low-density amorphous InGaZnO4 (5.24 g/cm³), Zn atom (bonded to 4 O; 2.47 Å from the defect) at interstitial H (charge +1; as a hydroxyl; nearest metals Zn at 2.4 Å, Zn at 2.5 Å, In at 2.7 Å, Ga at 3.5 Å and In at 3.6 Å) / LAK on r²SCAN geometries (remark: such values missed their lab check; a learned potential made the glass) / quadrupole coupling C_Q of ⁶⁷Zn 20.2 MHz